{"formula": "(110) surface of silicon with every outermost atom terminated by a single hydrogen atom", "case": "etch step (*Si)(*SiH)2SiH + CF2(g) → (*SiH)2SiH-CF2-*Si (CF2 inserting into the Si-Si back bond), 1.25 nm² cell", "xc": "r²SCAN+rVV10", "remark": "this method missed its lab check on barriers", "intrinsic activation barrier (referenced to the adsorbed reactants) [eV]": 1.34, "ΔE_TS vs. isolated reactants [eV]": 1.19, "activation energy of the reverse reaction [eV]": 2.49, "overall reaction barrier, taken as the greatest climb from any state to one after it [eV]": 1.34}